DFT results

| formula | symmetry | case | method | remark | maximum zone-center phonon frequency (no LO-TO splitting) [cm⁻¹] |
|---|---|---|---|---|---|
| Ti<sub>3</sub>TaIn<sub>2</sub> | P4/mmm | P = 10 GPa | PBEsol | without LO-TO splitting | 274 |
| BaSrSn2N4 | I-4 | -1% uniaxial strain along [110] | r2SCAN | without LO-TO splitting | 677 |
| AgCuSn | I4/mmm | - | LDA | without LO-TO splitting | 189 |
| Pb<sub>2</sub>TiNbO<sub>6</sub> | P4/mmm | (001)-plane biaxial strain: +2% | HSE06 | without LO-TO splitting | 643 |
| Ga<sub>2</sub>AlP<sub>2</sub>Sb | I-4m2 | P = 4.5 GPa | r2SCAN | without LO-TO splitting | 447 |
| B19 WIr | Pmma | -1.5% biaxial strain in the (010) plane | vdW-DF2 | without LO-TO splitting | 178 |
| orthorhombic Cu2GeSe3 | Imm2 | - | PET-MAD-S 1.6 (machine-learned potential) | without LO-TO splitting | 262 |
| Zr<sub>2</sub>VFe<sub>3</sub> | R-3m | P = 4 GPa | r2SCAN | doubtful; without LO-TO splitting | 336 |